{"compound": "TaNb₂C₃", "space_group": "I4/mmm, tetragonal", "method": "SevenNet-l3i5 (machine-learned potential)", "formation energy from the elements [eV atom⁻¹]": -0.6}